compound	functional	remark	interface separation energy [J m⁻²]
tetragonal Nb3Si2(110)/cubic BaSe(100) interface	r2SCAN+rVV10	this method failed a lab check: work of separation	1.20